Calculated properties

Within LAK on r2SCAN geometries, α-Ga2O3 (R-3c) with Ta on 3.12% of the Ga sites (1.3×10²¹ cm⁻³) (periodic array of neutral dopants, at the undoped r2SCAN lattice, site symmetry 1, no spin-orbit coupling) (remark: not checked against measurements; another form is close in energy, and other methods may prefer it) is found to have a mean energy of the 2nd-lowest spin-minority Ta d-like level in the CB above the VB edge of 6.37 eV, a lower edge of the second-lowest minority-spin Ta d band in the conduction band relative to the VBM of 6.30 eV, a top of the second-lowest minority-spin Ta d state within the conduction band, measured from the VBM of 6.43 eV, a filling fraction of the second-lowest Ta d level in the conduction band for the minority spin of 0.0 % and a Ta site share of the second-lowest spin-minority Ta d resonance in the conduction band of 67 %.